- anatase cell of 8 TiO2 units in which lanthanum replaces 1 of the titanium atoms and chlorine replaces 1 of the oxygen atoms, lowest arrangement found, stress-free: PBEsol (remark: the same calculation in r2SCAN+rVV10 missed its lab check; the anatase cell is partly reconstructed; these methods wrongly put other TiO2 phases below rutile) energy relative to the rutile phase 50.2 meV per formula unit